Calculated properties

Compound  System  Functional  Remark  Result
O adsorbed on clean Ru(10-10), coverage 6.5 nm⁻²  0.92 nm² surface cell  r²SCAN+rVV10  from a provisional projection; r2SCAN+rVV10's magnetism here may be an artefact  mean ICOHP in the starting surface of the ruthenium–ruthenium back bonds that remain intact, surface Ru subsequently bonded to 1 added O -1.59 eV; bond-averaged ICOHP for intact back bonds from surface Ru with 1 added O to neighboring Ru, after modification -1.46 eV
bare RuAl(110) following sulfur adsorption, 8.0 × 10¹⁴ cm⁻² S added  1.00 nm² surface cell  r²SCAN+rVV10  from a provisional projection; r2SCAN+rVV10's magnetism here may be an artefact  initial-state average ICOHP of the back bonds to Ru left unbroken, for surface Al that gains 1 added S neighbors -1.89 eV; mean ICOHP of the intact Al–Ru back bonds after modification, for surface Al bonded to 1 added S -1.75 eV